At the DFT (LDA) level, SnSi2Ge3 [P3m1] (+1% uniaxial strain along [0001]) shows a strain energy E<sub>s</sub> of 1.025 meV/atom and a uniaxial stress σ (positive in tension) of 1.430 GPa.
At the MACE-MPA-0 (machine-learned potential) level, InAlAsSb [P3m1] (-3% uniaxial strain along [11-20]) shows a strain energy E<sub>s</sub> of 4.287 meV/atom and a uniaxial stress σ (positive in tension) of -1.548 GPa.